{"formula": "neutral complex [TaO(C6H8N3O2)(OH)2] in water", "case": "distorted octahedral, singlet, ligand bound by 1 amine N, 1 carboxyl O and 1 ring N, protonated at ring N; ligand, in any protonation state: L-histidinate", "xc": "ωB97M-V/SMD//B3LYP-D4 with no outer waters", "intrinsic atomic orbital (IAO) charge of the Ta atom [e]": 1.85, "intrinsic atomic orbital charge on the L-histidinate ligand [e]": -0.22, "O(oxo) IAO charge [e]": -0.80, "mean IAO partial charge on the OH ligands [e]": -0.42, "IAO charge on the most positive H [e]": 0.408}
{"formula": "neutral complex [Ta(C6H5O3)(OH)4] in water", "case": "distorted octahedral, singlet, ligand bound by 1 carbonyl O and 1 phenolic O; ligand, in any protonation state: maltolate", "xc": "ωB97M-V/SMD//B3LYP-D4 with no outer waters", "intrinsic atomic orbital (IAO) charge of the Ta atom [e]": 1.99, "intrinsic atomic orbital charge on the maltolate ligand [e]": -0.33, "mean IAO partial charge on the OH ligands [e]": -0.41, "IAO charge on the most positive H [e]": 0.421}
{"formula": "[TaO(C6H4NO2)(OH)3]⁻(aq)", "case": "distorted octahedral, singlet, ligand bound by 1 carboxyl O and 1 ring N; ligand, in any protonation state: picolinate", "xc": "ωB97M-V/SMD//B3LYP-D4 with no outer waters", "intrinsic atomic orbital (IAO) charge of the Ta atom [e]": 1.86, "intrinsic atomic orbital charge on the picolinate ligand [e]": -0.55, "mean IAO partial charge on the OH ligands [e]": -0.49, "O(oxo) IAO charge [e]": -0.86, "IAO charge on the most positive H [e]": 0.398}